DFT results

[DFT-PBEsol] CdO₆Si₂Zn (R3) (remark: doubtful): reciprocal of the direction-averaged inverse hole effective mass = 2.027 m_0